Simulation summary

ωB97X-D3(BJ) gives gaseous InMe(vinyl) (name: methyl(vinyl)indium) a zero-point energy correction of 2.076 eV.
ωB97X-D3(BJ) predicts that gaseous SnH2(OH2)⁺ (doublet, in loosely held pieces, cation of: aquadihydridotin) has a zero-point energy correction of 1.011 eV, a lowest harmonic wavenumber ν̃_min of 149 cm⁻¹ and a highest harmonic frequency ω_max of 4190 cm⁻¹.
ωB97X-D3(BJ) predicts that gaseous ReO(NH2)⁺ (quartet, cation of: amidooxorhenium) has a zero-point energy correction of 0.778 eV, a lowest harmonic wavenumber ν̃_min of 225 cm⁻¹ and a highest harmonic frequency ω_max of 3584 cm⁻¹.
ωB97X-D3(BJ) predicts that gaseous RhOBr (name: bromooxorhodium) has a zero-point energy correction of 0.087 eV.
ωB97X-D3(BJ) predicts that gaseous SiMe3(CH2tBu)⁺ (doublet, cation of: trimethyl(neopentyl)silane) has a zero-point energy correction of 7.092 eV.
ωB97X-D3(BJ) gives gaseous MoCp2(NH2)2⁺ (doublet, rearranged, cation of: diamidobis(cyclopentadienyl)molybdenum) a zero-point energy correction of 6.213 eV.
ωB97X-D3(BJ) predicts that gaseous InMe(hfac)⁻ (singlet, anion of: (hexafluoroacetylacetonato)(methyl)indium) has a zero-point energy correction of 2.723 eV.
ωB97X-D3(BJ) predicts that gaseous HfClBr3⁺ (doublet, cation of: tribromochlorohafnium) has a zero-point energy correction of 0.098 eV, a lowest harmonic wavenumber ν̃_min of 43 cm⁻¹ and a highest harmonic frequency ω_max of 442 cm⁻¹.